Calculated properties

r²SCAN+U+rVV10 run on Ca3Fe3SbSi2O14 [P321, No. 150], (10-10) face finished: valence band maximum below the vacuum level = 6.66 eV
DFT-r2SCAN run on RbNbS3 [Cmc21, No. 36], (110) face finished: valence band maximum below the vacuum level = 5.48 eV
r²SCAN+rVV10 run on CaSn2As2 [R-3m, No. 166], (0001) face finished: valence band maximum below the vacuum level = 3.77 eV
r²SCAN+rVV10 run on Mg3SeS2 [P-3m1, No. 164], (01-12) face finished: valence band maximum below the vacuum level = 5.21 eV
DFT-r2SCAN run on wurtzite CdO [P63mc, No. 186], (10-10) face finished: valence band maximum below the vacuum level = 5.67 eV
r²SCAN+rVV10 run on CdGa4As4Se [R3m, No. 160], (11-20) face finished: valence band maximum below the vacuum level = 5.32 eV
DFT-r2SCAN run on La2ZrO5 [Pnma, No. 62], (210) face finished: valence band maximum below the vacuum level = 5.95 eV
DFT-r2SCAN run on CuPt-ordered InGaSb2 [R3m], (11-20) surface finished: valence band maximum below the vacuum level = 4.70 eV